Computed values

## monoclinic sulphur trioxide (P2$_{1}$/c), +2.25% biaxial strain in the (001) plane
rVV10 results
remark: without LO-TO splitting
maximum zone-center phonon frequency (no LO-TO splitting): 1427 cm-1